Computed values

Calculations on TiSi2C3 (P3m1) (using the TaSi2C3 cell parameters) with PET-OMat-S (machine-learned potential) (remark: without LO-TO splitting) yield a highest-frequency Γ mode without LO–TO splitting of 760 cm^-1.
With PET-OMAD-S (machine-learned potential), we obtain for WTiN (P2/m) a formation energy per atom of -0.86 eV/atom.